{"compound": "amorphous SiO2 surface with OH at an areal density of 4.1 nm⁻²", "system": "O atom (in C3H7AlO; bonded to C and Al; accepting an H bond from O) of the adsorbed product of the step O-H* + O-AlMe(OiPr)* → (O)2Al(OiPr)* + CH4 (earlier: AlMe2(OiPr) monomer binds at O-H and loses Me as CH4), coverage 0.69 per nm²", "method": "r²SCAN ΔSCF on r²SCAN+rVV10 geometries", "remark": "its lab check passed, but had no case like this; one small patch, and a learned potential made the glass; the surface is metastable, as it has a lower form; the product may have lower forms", "EB(O 1s) (adsorbate-free surface E_vac = 0, calibrated to one experimental line) [eV]": 537.51, "O 1s CLS relative to the substrate component [eV]": -0.70, "initial-state term of ΔEB(O 1s) relative to the substrate line [eV]": -0.60, "ΔBE_final(O 1s) vs. substrate peak [eV]": -0.10}